Within HSE06, monoclinic Ag2Ga2SeSTe2 in C2, monoclinic (under biaxial strain of +0.5% in the (001) plane) is found to have a theoretical electronic band gap of 1.4 eV.